Compound; Space group; Case; Method; Result
gallium bismuthide; Fmmm, #69; -; r2SCAN+rVV10; "nearest-neighbour spacing d(Ga–Ga) 2.79 Å; nearest-neighbour spacing d(Bi–Bi) 3.23 Å"
La2Pt3Al5; Ibam; -; DFT-r2SCAN; "partial DOS of La 5d states at E_F per eV and La atom 0.74; partial DOS of La 4f states at E_F per eV and La atom 0.084; partial DOS of Pt 5d states at E_F per eV and Pt atom 0.27; partial DOS of Al 3p states at E_F per eV and Al atom 0.41"
Ca2Ag3Al2; C2/m, #12; -; DFT-r2SCAN; "Ag 4d electron count per atom (filled states) 9.8; band center ε_4d − E_F of occupied Ag states -5.22 eV; Al 3p electron count per atom (filled states) 3.0; band center ε_3p − E_F of occupied Al states -2.23 eV"
Sc2HfGa6; P6/mmm, #191; -; DFT-r2SCAN; ΔE_f -0.54 eV per atom
La4SiAs2Se; P2/m; -; r2SCAN+rVV10; elastic constant C46 18.1 GPa
Ca2CoNbO6; P21/m, #11; -; r2SCAN+U; "shortest Co–O bond length 1.96 Å; shortest Nb–O bond length 1.97 Å; shortest Ca–O bond length 2.33 Å"
Ti3SbN; Cmcm, #63; Sb-121 Mossbauer data; DFT-r2SCAN; "Sb isomer shift relative to InSb 1.99 mm/s; Sb quadrupole interaction eQV_zz -4.19 mm/s; V_zz(Sb) 9.56 ×10²¹ V/m²; EFG asymmetry parameter η at the Sb site 0.77"
Li4Ag3CaF12; Im-3; -; DFT-r2SCAN; magnetization M 0.15 μ_B/atom